Calculated properties

At the WC level, trigonal Ga5InAsSb5 (P3m1) shows a calculated energy gap of 0.00 eV.
According to HSE06+D3(BJ), monoclinic C8H8BrNSe2 (P21) (at 2 GPa) has a calculated energy gap of 1.85 eV.